| formula | symmetry | method | result |
|---|---|---|---|
| Ba4LaCrTi4O15 | Cmmm | r2SCAN+U | magnitude of e²qQ/h at the Cr site 5.18 MHz; highest zero-field quadrupole resonance frequency of the Cr nuclei 2.91 MHz |
| NiMnTeO$_6$ | P4$_2$nm | r2SCAN+U | mean combined spin moment of each Ni atom and the polarization it induces 2 μB; mean combined spin moment of each Mn atom and the polarization it induces 3 μB |
| La$_2$MgPt$_3$Zn$_4$ | P$\bar{4}$m2 | r²SCAN | ε′(633 nm) -8.0; ε″(633 nm) 12 |
| Ba$_2$Mg$_{12}$Zn$_5$ | R$\bar{3}$m | r²SCAN | unscreened free-electron (Drude) plasma energy 3.63 eV; lowest of the three principal unscreened plasma energies 3.42 eV; lowest-energy plasmon 10.27 eV; −ε′/ε″ (633 nm) 1.0; solar-weighted absorptance of an optically thick sample 25 %; daylight transmission at 10 nm thickness 22 % |
| Cr$_3$Se$_2$S$_2$ | C2/m | r²SCAN | V/N 19 Å³/atom |
| Na$_2$SrP$_4$O$_{12}$ | P4/nbm | HSE | computed VBM–CBM gap 7.5 eV |
| Ag$_2$HfF$_6$ | P$\bar{6}$2m | r²SCAN | bandgap pressure coefficient α$_P$ 17.3 meV/GPa; computed hydrostatic deformation potential of the gap (dE_g/dlnV) -1.55 eV; computed logarithmic volume derivative of the minimum direct bandgap -1.78 eV; bulk modulus 89.4 GPa |
| FePt5Sb | P4/mmm | r²SCAN | average Bader volume per Fe atom 9.6 Å³; average Bader volume per Pt atom 18.1 Å³; average Bader volume per Sb atom 17.1 Å³ |
| Tl$_2$GeSe$_2$S | C2/m | r2SCAN+rVV10 | E above hull 0.0 meV per atom; cohesive energy E$_c$ 3.34 eV atom⁻¹; theoretical density 6.58 g/cm^3; DFT+SOC formation energy -0.414 eV atom⁻¹ |
| Ba$_2$CoO$_4$ | P2$_1$/c | r2SCAN+U | electron density-of-states effective mass 9.0 m_e; conduction-band effective DOS at 300 K 6.8e+20 per cm³; ΔE to next CB (same spin) 0.00 eV; effective mass (holes) 9.5 m_e; hole density-of-states effective mass 8.6 m_e; 300 K effective density of valence-band states N$_V$ 6.4e+20 per cm³ |
| Cr$_2$SiO$_4$ | Fddd | r2SCAN+U | max. atomic-sphere spin moment m$_s$ 2.99 μB; energy of the most stable non-altermagnetic spin configuration with respect to the most stable altermagnetic one -2.4 meV per magnetic atom |
| YSc$_5$Ru$_4$ | P4/mmm | r²SCAN | interband contribution to ε$_2$ at 3 eV 12; interband contribution to ε$_2$ at 5 eV 11 |
| Y$_6$TaO$_{12}$ | R$\bar{3}$ | r²SCAN | average Bader volume per Y atom 12.4 Å³; average Bader volume per Ta atom 9.2 Å³; average Bader volume per O atom 14.5 Å³ |
| YNi2Ga2B | P4/mmm | r²SCAN | elastic tensor component C$_{11}$ 283 GPa; elastic tensor component C$_{12}$ 70.7 GPa; elastic tensor component C$_{13}$ 73.4 GPa; elastic tensor component C$_{33}$ 242 GPa; elastic tensor component C$_{44}$ 79.4 GPa; elastic tensor component C$_{66}$ 48.8 GPa |
| Zr$_4$C$_2$As | Cmcm | r²SCAN | plasma frequency ω$_p$ 2.87 eV; v$_F$,rms 4.18 ×10⁵ m/s; resistivity–mean free path product (ρλ) 26.4 ×10⁻¹⁶ Ω m²; ħω_p,min 2.18 eV; largest principal plasma frequency 3.52 eV; product of resistivity and electron mean free path along the most favourable axis 18.5 ×10⁻¹⁶ Ω m² |
| Bi$_4$MnSe$_7$ | Cm | r2SCAN+rVV10 | Mn-site V$_{zz}$ -4.57 ×10²¹ V/m²; EFG asymmetry parameter η at the Mn site 0.09; magnitude of e²qQ/h at the Mn site 36.5 MHz; highest zero-field quadrupole resonance frequency of the Mn nuclei 10.9 MHz |